First-principles data

Q: What does r2SCAN+rVV10 give for a Pca2_1 Hf0.5Zr0.5O2 (001) slab in vacuum (6 cation layers) (bulk polarization along c, layer-by-layer Hf/Zr ordering, no adsorbates, face labels follow the as-cut polarization) (remark: not checked against measurements; the film left that phase as it relaxed, and what it became depends on the search)?
A: The average bond length in cation layer 1 from the positive polar surface is 2.043 Å, the average bond length in cation layer 2 from the positive polar surface is 2.098 Å, the average bond length in cation layer 3 from the positive polar surface is 2.125 Å, the average bond length in cation layer 4 from the positive polar surface is 2.126 Å, the average bond length in cation layer 5 from the positive polar surface is 2.118 Å and the average bond length in cation layer 6 from the positive polar surface is 2.057 Å.

Q: What does r2SCAN+rVV10 give for an unsupported 3-cation-layer HfO2 (210) slab cleaved from the antipolar Pbca phase (indexed with a = 10.0 Å, b = 5.2 Å, c = 5.0 Å, no adsorbates) (remark: not checked against measurements; it may have no barrier to the lower form; only metastable)?
A: The average bond distance in metal layer 1 counting from the face with the higher vacuum energy is 2.039 Å, the average bond distance in metal layer 2 counting from the face with the higher vacuum energy is 2.133 Å and the average bond distance in metal layer 3 counting from the face with the higher vacuum energy is 2.063 Å.

Task: estimate the r2SCAN+rVV10 result for a β-Ga2O3(-201) slab in vacuum (4 cation layers, bulk space group C2/m) (indexed with a = 12.2 Å, b = 3.0 Å, c = 5.8 Å, no adsorbates) (remark: not checked against measurements; the film left that phase as it relaxed, and what it became depends on the search).
Answer: average bond distance in metal layer 1 counting inward from the surface (mean of top and bottom) 1.910 Å and average bond distance in metal layer 2 counting inward from the surface (mean of top and bottom) 1.925 Å

Q: What does r2SCAN+rVV10 give for a Pca2_1 ZrO2 (011) slab in vacuum (12 cation layers) (c as the polar axis, unpassivated, surface polarity assigned as cleaved) (remark: not checked against measurements; the film left that phase as it relaxed, and what it became depends on the search)?
A: The average bond length in cation layer 1 from the positive polar surface is 2.118 Å, the average bond length in cation layer 2 from the positive polar surface is 2.145 Å, the average bond length in cation layer 3 from the positive polar surface is 2.123 Å, the average bond length in cation layer 4 from the positive polar surface is 2.135 Å, the average bond length in cation layer 5 from the positive polar surface is 2.128 Å and the average bond length in cation layer 6 from the positive polar surface is 2.131 Å.

Q: What does r2SCAN+rVV10 give for a free-standing (100) film of 7 cation layers cut from body-centred tetragonal (P42/mnm) AlN (indexed with a = 5.3 Å, b = 5.3 Å, c = 3.1 Å, no adsorbates) (remark: not checked against measurements)?
A: The average bond distance in metal layer 1 counting inward from the surface (mean of top and bottom) is 1.831 Å, the average bond distance in metal layer 2 counting inward from the surface (mean of top and bottom) is 1.874 Å, the average bond distance in metal layer 3 counting inward from the surface (mean of top and bottom) is 1.880 Å and the average bond distance in metal layer 4 counting inward from the surface (mean of top and bottom) is 1.881 Å.

Q: What does r2SCAN+rVV10 give for a free-standing (110) film of 4 cation layers cut from rutile (P42/mnm) TiO2 (2×1 cell, with 1 × (O replaced by 2 F) on each face per 38 Å² cell) (remark: not checked against measurements)?
A: The average bond distance in metal layer 1 counting inward from the surface (mean of top and bottom) is 1.920 Å and the average bond distance in metal layer 2 counting inward from the surface (mean of top and bottom) is 1.947 Å.

Task: estimate the r2SCAN+rVV10 result for free-standing GeO2 in the rutile structure (P42/mnm, (101) slab, thickness = 6 cation layers) (2×1 surface unit cell, area 46 Å², NH3 adsorbed on both sides, 1 on each) (remark: not checked against measurements).
Answer: average bond distance in metal layer 1 counting inward from the surface (mean of top and bottom) 1.870 Å, average bond distance in metal layer 2 counting inward from the surface (mean of top and bottom) 1.888 Å and average bond distance in metal layer 3 counting inward from the surface (mean of top and bottom) 1.888 Å

Q: What does r2SCAN+rVV10 give for a free-standing wurtzite (P6_3mc) GaN(10-10) slab with 6 cation layers (2×1 surface unit cell, area 33 Å², NH3 adsorbed on both sides, 2 on each) (remark: not checked against measurements)?
A: The average bond distance in metal layer 1 counting inward from the surface (mean of top and bottom) is 1.940 Å, the average bond distance in metal layer 2 counting inward from the surface (mean of top and bottom) is 1.948 Å and the average bond distance in metal layer 3 counting inward from the surface (mean of top and bottom) is 1.948 Å.